Calculated properties

aqueous half-reaction [PtCl3(OH)3]²⁻ + 2 H⁺ + 2 e⁻ ⇌ [PtCl3(OH)]²⁻ + 2 H2O by DLPNO-CCSD(T)/CBS//B3LYP-D4 plus ωB97M-V/SMD solvation with no outer waters (remark: the same calculation in ωB97M-V/SMD missed its lab check; the method's mean absolute error on like measurements is 0.29 V) → standard reduction potential vs SHE 1.12 V
aqueous [Pt(OH)5(H2O)]⁻/[Pt(OH)3(H2O)]⁻ redox couple (reduction consumes 2 H⁺ and 2 e⁻ and releases 2 H2O) by ωB97M-V/SMD//B3LYP-D4 with 12 explicit outer waters (remark: the method's mean absolute error on like measurements is 0.19 V) → standard reduction potential vs SHE 0.84 V
aqueous half-reaction [Fe(CH3N5)(OH)(H2O)4]²⁺ + e⁻ ⇌ [Fe(CH2N5)(H2O)5]⁺, ligand, in any protonation state: 5-aminotetrazolate by ωB97M-V/SMD//B3LYP-D4 with no outer waters and a literature proton hydration energy (remark: this method missed its lab check; the method's mean absolute error on like measurements is 0.49 V) → standard reduction potential vs SHE 1.17 V
aqueous half-reaction [MnF3(H2O)3] + e⁻ ⇌ [MnF3(H2O)3]⁻ by ωB97M-V/SMD//B3LYP-D4 with no outer waters and a literature proton hydration energy (remark: this method missed its lab check; the method's mean absolute error on like measurements is 0.49 V) → standard reduction potential vs SHE 0.31 V